DFT results

ordered NaMg0.5Zn0.5Sb0.75As0.25 [Fmm2] | PBEsol | m_e*: 0.07 m0
In3Ga3As2Sb4 [Pmm2] | HSE06 (remark: doubtful: the gap is so narrow that the bands may be inverted) | m_e*: 0.02 m0
Cs2GeCl2Br2 [I4/mmm] | PBEsol | m_e*: 0.25 m0
LaIn2BiS4 [P2/m] | LMBJ | m_e*: 0.25 m0
ordered K0.5Rb0.5HI2 [I422] | r2SCAN+D3(BJ)-ATM | m_e*: 0.74 m0
ordered Hg0.2Zn0.8S0.2Se0.8 [R3m] | WC (remark: doubtful: the gap is so narrow that the bands may be inverted) | m_e*: 0.06 m0
KAsTe2 [R3m] | PBEsol+D3(BJ) | m_e*: 0.12 m0
Cd3SbCl3 [Pm] | r2SCAN | m_e*: 0.23 m0
InScGaAl2N5 [Cm] | r2SCAN | m_e*: 0.31 m0
ordered Mg0.5Zn0.5S0.5Se0.25Te0.25 [Pm] | vdW-DF3-opt1 | m_e*: 0.18 m0
SiGeSe4O12 [P-1] | PBEsol (remark: doubtful) | m_e*: 1.31 m0
YGaAl3N5 [Imm2] | revTPSS | m_e*: 0.30 m0